{"formula": "HgSiN2", "sg": "Pna21", "case": "at 2.5 GPa", "xc": "PET-MAD-S 1.6 (machine-learned potential)", "enthalpy relative to the I-42d structure [meV/atom]": -1.82}